compound & symmetry & method & minimum vertical band gap from one-shot GW with spin-orbit coupling [eV] & calculated energy difference between the lowest direct and fundamental quasiparticle gaps (G₀W₀ including spin–orbit coupling) [eV] \\
\hline
ordered In0.75Al0.25N & Pmn2_1, No. 31 & G₀W₀@r²SCAN (with r²SCAN's spin-orbit coupling added) & 1.75 & 0.00 \\
CsAuTe2Se & C2/c, No. 15 & G₀W₀@r²SCAN (with r²SCAN's spin-orbit coupling added) & 1.48 & 0.07 \\
PbGe3Se4 & Pm, No. 6 & G₀W₀@r²SCAN (with r²SCAN's spin-orbit coupling added) & 1.45 & 0.43 \\
Mg2ZnAs2 & P3m1, No. 156 & G₀W₀@r²SCAN (with r²SCAN's spin-orbit coupling added) & 1.56 & 0.23 \\
Sr2Nb2O7 & Cmc2_1, No. 36 & G₀W₀@r²SCAN (with r²SCAN's spin-orbit coupling added) & 4.81 & 0.23 \\
PbZrO4 & P2/c, No. 13 & G₀W₀@r²SCAN (with r²SCAN's spin-orbit coupling added) & 3.54 & 0.15 \\
Zn2Ge2AsP3 & C2, No. 5 & G₀W₀@r²SCAN (with r²SCAN's spin-orbit coupling added) & 1.95 & 0.09 \\
brookite TiO2 & Pbca & G₀W₀@r²SCAN & 3.91 & 0.00 \\
ordered ZnSe0.2S0.8 & R3m, No. 160 & G₀W₀@r²SCAN (with r²SCAN's spin-orbit coupling added) & 3.01 & 0.00 \\
In2GeTe & I-42d, No. 122 & G₀W₀@r²SCAN (with r²SCAN's spin-orbit coupling added) & 0.28 & 0.00 \\
BiIn2GaS6 & P2_1/m, No. 11 & G₀W₀@r²SCAN (with r²SCAN's spin-orbit coupling added) & 2.64 & 0.05 \\
ZnBe3Te4 & I-42m & G₀W₀@r²SCAN (with r²SCAN's spin-orbit coupling added) & 2.89 & 0.00 \\
Mg3BN3 & P63/mmc & G₀W₀@r²SCAN & 3.29 & 0.00 \\
Ba2SnTe3 & C2/c, No. 15 & G₀W₀@r²SCAN (with r²SCAN's spin-orbit coupling added) & 2.60 & 0.02 \\
TlNbO4 & P2/c, No. 13 & G₀W₀@r²SCAN (with r²SCAN's spin-orbit coupling added) & 3.69 & 0.15 \\
CdTc2O8 & P-3m1, No. 164 & G₀W₀@r²SCAN (with r²SCAN's spin-orbit coupling added) & 6.12 & 0.07 \\
BaP3 & C2/m, No. 12 & G₀W₀@r²SCAN (with r²SCAN's spin-orbit coupling added) & 1.53 & 0.15 \\
Sr3Al2As4 & C2/c & G₀W₀@r²SCAN (with r²SCAN's spin-orbit coupling added) & 2.20 & 0.00 \\
Te17Se12 & P1, No. 1 & G₀W₀@r²SCAN (with r²SCAN's spin-orbit coupling added) & 1.01 & 0.05 \\
ZnHfN2 & Pna2_1, No. 33 & G₀W₀@r²SCAN (with r²SCAN's spin-orbit coupling added) & 4.29 & 0.58 \\
MgHg2Te3 & Cc & G₀W₀@r²SCAN (with r²SCAN's spin-orbit coupling added) & 0.96 & 0.00 \\
Ag2Ga2Te3S & C2 & G₀W₀@r²SCAN (with r²SCAN's spin-orbit coupling added) & 1.39 & 0.00 \\
Sc2Se2S & C2/m & G₀W₀@r²SCAN (with r²SCAN's spin-orbit coupling added) & 2.76 & 0.89 \\
In4SnSe8 & I-4, No. 82 & G₀W₀@r²SCAN (with r²SCAN's spin-orbit coupling added) & 1.79 & 0.00 \\
BaTe2F10 & C2/c, No. 15 & G₀W₀@r²SCAN (with r²SCAN's spin-orbit coupling added) & 8.57 & 0.12 \\
BeP2 & C2/c, No. 15 & G₀W₀@r²SCAN & 1.89 & 0.10 \\
wurtzite-derived Zn3MoN4 & - & G₀W₀@r²SCAN (with r²SCAN's spin-orbit coupling added) & 3.57 & 0.24 \\
BiInO3 & Pna21 & G₀W₀@r²SCAN (with r²SCAN's spin-orbit coupling added) & 4.09 & 0.07 \\
Ag3Hg2In3Te8 & P-4, No. 81 & G₀W₀@r²SCAN (with r²SCAN's spin-orbit coupling added) & 0.39 & 0.00 \\
BiBr2F & Immm, No. 71 & G₀W₀@r²SCAN (with r²SCAN's spin-orbit coupling added) & 3.56 & 0.09 \\
β-Bi2Ti4O11 & - & G₀W₀@r²SCAN (with r²SCAN's spin-orbit coupling added) & 4.23 & 0.43 \\
Mg2HgSe3 & Cmc2_1, No. 36 & G₀W₀@r²SCAN (with r²SCAN's spin-orbit coupling added) & 2.71 & 0.00 \\